| Compound | Symmetry | Case | Method | Remark | Result |
|---|---|---|---|---|---|
| orthorhombic HgCd2SeS2 | No. 36 | (110) slab | r2SCAN+rVV10 | - | surface energy per unit area 0.40 J/m2 |
| trigonal Ti6C5Sb | No. 164 | - | DFT-r2SCAN | the magnetic order is undecided | maximum magnetic moment on an individual atom 0.14 μ_B; net magnetization 0.04 T; abs(P(EF)) 33 %; energetic preference for ferromagnetism over the lowest-lying alternative ordering 1 meV per magnetic atom |